{"formula": "α-cristobalite SiO2(101) with 4.9 single silanols per nm²", "case": "reaction O-H* + SiH2I2 → O-SiHI2* + H2 (first ligand exchange), 1.63 nm² cell", "xc": "rev-vdW-DF2//r2SCAN+rVV10", "remark": "not checked against measurements", "reactant adsorption energy (negative if bound) [eV]": -0.50, "ΔE from infinitely separated reactants to infinitely separated products [eV]": -1.20, "ΔE (separated reactants → adsorbed products, before desorption) [eV]": -1.26, "E_des of the gas-phase product [eV]": 0.06}
{"formula": "Si(110), with one H on each top Si atom", "case": "etch step (*Si)(*SiH)2SiF + H2O(g) → (*SiH)2SiF(OH) + *SiH (H2O breaking the Si-Si back bond), 1.25 nm² cell", "xc": "HSE06-D3(BJ)//r2SCAN+rVV10 with a ωB97M-V cluster correction", "remark": "not checked against measurements", "reactant adsorption energy (negative if bound) [eV]": -0.20, "product energy minus the sum of the isolated reactant energies [eV]": -0.61}
{"formula": "Si0.5Ge0.5(100), with OH on each dimer's Si and H on its Ge, on alternate sides of the row", "case": "etch step (*Ge)(*GeH)(*Si)Si(OH) + HBr(g) → (*GeH)(*Si)SiBr(OH) + *GeH (HBr breaking the Si-Ge back bond), at the Si that starts bonded to O at 1.66, Si at 2.36, Ge at 2.39 and Ge at 2.47 Å, whose 2.39 Å bond breaks, 1.22 nm² cell", "xc": "r2SCAN+rVV10", "remark": "not checked against measurements; one random arrangement of the alloy", "reactant adsorption energy (negative if bound) [eV]": -0.48, "ΔE_rxn (separated reactants → product, best site found) [eV]": -0.43}
{"formula": "clean Ge(001)-(2×1)", "case": "reaction C2H2(g) → C2H2* (addition to dangling bonds; one C atom bonds to each site) at neighbouring atoms of two dimers in one row (bare Ge and bare Ge), 2.56 nm² surface cell", "xc": "rev-vdW-DF2//r2SCAN+rVV10", "remark": "not checked against measurements", "adsorption energy before reaction (negative if bound) [eV]": -0.40, "reaction energy with the separated reactants as the zero of energy, to the product [eV]": -0.08}
{"formula": "hydrogen-covered 4H-SiC(000-1)", "case": "reaction SiHCl(g) + H* → SiH2Cl* (insertion in a surface bond) at a surface C atom, 0.98 nm² surface cell", "xc": "r2SCAN+rVV10", "remark": "not checked against measurements", "adsorption energy before reaction (negative if bound) [eV]": -0.41, "reaction energy with the separated reactants as the zero of energy, to the product [eV]": -2.65}
{"formula": "monoclinic HfO2(001) ALD starting surface with 7.6 bridging hydroxyls (OH) per nm²", "case": "reaction O-H* + Hf(NEtMe)4 → O-Hf(NEtMe)3* + HNEtMe (first ligand exchange), 1.06 nm² surface cell", "xc": "r2SCAN+rVV10", "remark": "not checked against measurements; crowded by its periodic images", "adsorption energy before reaction (negative if bound) [eV]": -2.40}
{"formula": "beta-Si3N4 (0001) surface, 6.0 NH2/nm² + 6.0 NH/nm²", "case": "reaction N-H* + SiH3(NSi2H6) → N-SiH3* + disilazane (first ligand exchange), 1.50 nm² surface cell", "xc": "RPBE//r2SCAN+rVV10", "remark": "not checked against measurements", "adsorption energy before reaction (negative if bound) [eV]": 0.38, "reaction energy after desorption of the gaseous product, relative to the separated reactants [eV]": 0.01, "reaction energy ΔE, separated reactants → adsorbed products (before desorption) [eV]": 0.42, "desorption energy of the gas-phase product [eV]": -0.40}